DFT results

ωB97M-V/SMD//B3LYP-D4 with no outer waters predicts that [Fe(C7H5O2)(H2O)5]²⁺ in aqueous solution (octahedral, sextet, ligand bound by 1 carboxyl O; ligand, in any protonation state: benzoate) has a partial charge on Fe from IAO population analysis of 1.97 e, an intrinsic atomic orbital charge on the benzoate ligand of -0.58 e, an IAO charge per coordinated H2O (avg.) of 0.12 e, an IAO partial charge of the most positively charged hydrogen atom of 0.452 e and a spin population ρs(Fe) of 4.37.